Simulation summary

At the r²SCAN+rVV10 level, Y5Se6 (space group C2/m) shows a shear modulus of 42.6 GPa, a modulus of elasticity in tension of 106 GPa, a Poisson's ratio of 0.24, a density ρ of 5.47 g/cm^3, a bulk modulus B of 68.3 GPa and an elastic anisotropy index Aᵁ of 1.2.

According to r2SCAN meta-GGA, O₂Sc₅ (space group C2/c) has a shear modulus of 64.5 GPa, a modulus of elasticity in tension of 160 GPa, a Poisson's ratio of 0.24, a density ρ of 3.64 g/cm^3, a bulk modulus B of 102 GPa and an elastic anisotropy index Aᵁ of 0.09.

At the r2SCAN meta-GGA level, Au₃Ga₄Sr (space group P4/mmm) shows a shear modulus of 21.8 GPa, a modulus of elasticity in tension of 59.9 GPa, a Poisson's ratio of 0.37, a density ρ of 9.62 g/cm^3, a bulk modulus B of 78.6 GPa and an elastic anisotropy index Aᵁ of 0.72.

According to r2SCAN meta-GGA, ScZn₆Zr₂ (space group P6/mmm) has a shear modulus of 69.7 GPa, a modulus of elasticity in tension of 171 GPa, a Poisson's ratio of 0.23, a density ρ of 6.71 g/cm^3, a bulk modulus B of 104 GPa and an elastic anisotropy index Aᵁ of 0.24.

According to r²SCAN+U, CoMgMnO₄ (space group P2/m) has a shear modulus of 80.5 GPa, a modulus of elasticity in tension of 203 GPa, a Poisson's ratio of 0.26, a density ρ of 4.58 g/cm^3, a bulk modulus B of 138 GPa and an elastic anisotropy index Aᵁ of 0.40.

At the r2SCAN meta-GGA level, As₂CuRhSr (space group I4̄m2) shows a shear modulus of 25.1 GPa, a modulus of elasticity in tension of 64.9 GPa, a Poisson's ratio of 0.29, a density ρ of 6.88 g/cm^3, a bulk modulus B of 40.2 GPa and an elastic anisotropy index Aᵁ of 3.1.

At the r²SCAN+rVV10 level, BiLa₄SeTe₂ (space group P2/m) shows a shear modulus of 31.3 GPa, a modulus of elasticity in tension of 80.2 GPa, a Poisson's ratio of 0.28, a density ρ of 6.91 g/cm^3, a bulk modulus B of 61.3 GPa and an elastic anisotropy index Aᵁ of 2.8.

According to r2SCAN meta-GGA, AlGa₂InO₆ (space group C2/c) has a shear modulus of 79.0 GPa, a modulus of elasticity in tension of 207 GPa, a Poisson's ratio of 0.31, a density ρ of 5.69 g/cm^3, a bulk modulus B of 179 GPa and an elastic anisotropy index Aᵁ of 0.71.

At the r2SCAN meta-GGA level, Ag₅Al₂Mg (space group I4/mmm) shows a shear modulus of 30.9 GPa, a modulus of elasticity in tension of 84.1 GPa, a Poisson's ratio of 0.36, a density ρ of 7.65 g/cm^3, a bulk modulus B of 101 GPa and an elastic anisotropy index Aᵁ of 8.5.

At the r2SCAN meta-GGA level, NSc₂Te (space group R3̄m) shows a shear modulus of 69.3 GPa, a modulus of elasticity in tension of 173 GPa, a Poisson's ratio of 0.25, a density ρ of 5.54 g/cm^3, a bulk modulus B of 115 GPa and an elastic anisotropy index Aᵁ of 0.04.

At the r²SCAN+U level, BaMnO₄Rb (space group Pnma) shows a shear modulus of 24.5 GPa, a modulus of elasticity in tension of 63.9 GPa, a Poisson's ratio of 0.30, a density ρ of 4.74 g/cm^3, a bulk modulus B of 54.1 GPa and an elastic anisotropy index Aᵁ of 0.40.

According to r2SCAN meta-GGA, Sr2Pt6GaB (space group R-3m) has a shear modulus of 46.1 GPa, a modulus of elasticity in tension of 124 GPa, a Poisson's ratio of 0.35, a density ρ of 12.8 g/cm^3, a bulk modulus B of 136 GPa and an elastic anisotropy index Aᵁ of 0.63.

According to r²SCAN+rVV10, S₄ScTa (space group P2/m) has a shear modulus of 28.3 GPa, a modulus of elasticity in tension of 68.5 GPa, a Poisson's ratio of 0.21, a density ρ of 4.63 g/cm^3, a bulk modulus B of 31.1 GPa and an elastic anisotropy index Aᵁ of 4.2.

At the r2SCAN meta-GGA level, Pb₄Th₅ (space group P6₃/mcm) shows a shear modulus of 41.7 GPa, a modulus of elasticity in tension of 106 GPa, a Poisson's ratio of 0.27, a density ρ of 11.9 g/cm^3, a bulk modulus B of 76.1 GPa and an elastic anisotropy index Aᵁ of 0.13.

According to r²SCAN+U, F₄MgMn (space group C2/c) has a shear modulus of 38.9 GPa, a modulus of elasticity in tension of 101 GPa, a Poisson's ratio of 0.31, a density ρ of 3.76 g/cm^3, a bulk modulus B of 82.9 GPa and an elastic anisotropy index Aᵁ of 0.51.

According to r2SCAN meta-GGA, BC₂Nb₄ (space group Cmcm) has a shear modulus of 140 GPa, a modulus of elasticity in tension of 357 GPa, a Poisson's ratio of 0.27, a density ρ of 7.64 g/cm^3, a bulk modulus B of 261 GPa and an elastic anisotropy index Aᵁ of 0.15.

At the r2SCAN meta-GGA level, Ca2YInO (space group P4/mmm) shows a shear modulus of 53.8 GPa, a modulus of elasticity in tension of 127 GPa, a Poisson's ratio of 0.18, a density ρ of 4.47 g/cm^3, a bulk modulus B of 66.6 GPa and an elastic anisotropy index Aᵁ of 0.14.

At the r2SCAN meta-GGA level, CaP (calcium monophosphide) (space group P6̄m2) shows a shear modulus of 34.4 GPa, a modulus of elasticity in tension of 85.0 GPa, a Poisson's ratio of 0.23, a density ρ of 2.43 g/cm^3, a bulk modulus B of 52.9 GPa and an elastic anisotropy index Aᵁ of 0.33.

At the r2SCAN meta-GGA level, Ga₃Nb₂Rh (space group P6₃/mmc) shows a shear modulus of 90.2 GPa, a modulus of elasticity in tension of 232 GPa, a Poisson's ratio of 0.29, a density ρ of 9.05 g/cm^3, a bulk modulus B of 183 GPa and an elastic anisotropy index Aᵁ of 0.06.

According to r2SCAN meta-GGA, Co₃Ni₄Rh (space group C2/m) has a shear modulus of 96.5 GPa, a modulus of elasticity in tension of 253 GPa, a Poisson's ratio of 0.31, a density ρ of 9.60 g/cm^3, a bulk modulus B of 224 GPa and an elastic anisotropy index Aᵁ of 0.37.

According to r2SCAN meta-GGA, Ba₂PdSn₂ (space group C2/m) has a shear modulus of 13.8 GPa, a modulus of elasticity in tension of 36.7 GPa, a Poisson's ratio of 0.33, a density ρ of 6.22 g/cm^3, a bulk modulus B of 36.3 GPa and an elastic anisotropy index Aᵁ of 1.0.

According to r²SCAN+rVV10, IrLa₄S₃ (space group I4/mmm) has a shear modulus of 33.3 GPa, a modulus of elasticity in tension of 86.4 GPa, a Poisson's ratio of 0.30, a density ρ of 6.74 g/cm^3, a bulk modulus B of 68.5 GPa and an elastic anisotropy index Aᵁ of 0.45.

According to r2SCAN meta-GGA, Gd3MnGaS7 (space group P63) has a shear modulus of 36.3 GPa, a modulus of elasticity in tension of 91.2 GPa, a Poisson's ratio of 0.26, a density ρ of 5.36 g/cm^3, a bulk modulus B of 62.1 GPa and an elastic anisotropy index Aᵁ of 0.17.

According to r2SCAN meta-GGA, BaGe₂Zn₃ (space group C2/m) has a shear modulus of 23.9 GPa, a modulus of elasticity in tension of 62.8 GPa, a Poisson's ratio of 0.31, a density ρ of 6.32 g/cm^3, a bulk modulus B of 56.4 GPa and an elastic anisotropy index Aᵁ of 0.68.